CrGeO<sub>4</sub>(100) surface in I4<sub>1</sub>md, slab thickness = 9.3 Å by r2SCAN+rVV10 → work function 6.22 eV
Ni3Sn in P63/mmc by vdW-DF3-opt2 → density of states within about 0.4 eV of the Fermi level 0.824 states/eV per atom
intermetallic Ti<sub>3</sub>Fe<sub>4</sub>Ga(110) surface in P4/mmm, slab thickness = 8.2 Å by r²SCAN (remark: doubtful: it includes the strain energy of another functional's geometry) → surface energy 2.08 J/m²
PtPd<sub>2</sub>Te<sub>6</sub> (platinum palladium telluride) in P-3m1, neutral O interstitial, supercell size: 36 atoms by r²SCAN → largest shift of a host atom 0.495 Å